{"compound": "fluorinated m-HfO2(001) with 7.6 bridging F/nm²", "system": "Hf atom (bonded to 3 N and 5 C, and to O and F of the surface) of intact adsorbed HfCp(NMe2)3, coverage 0.95 per nm²", "method": "HSE06 ΔSCF on r2SCAN+rVV10 geometries", "remark": "not checked against measurements; one of several forms of this termination; the surface is metastable, as it has a lower form; less sure for a transition metal in a compound", "ΔBE(Hf 4f7/2) relative to Hf bonded to 3 N and 5 C in HfCp(NMe2)3(g) [eV]": 1.68}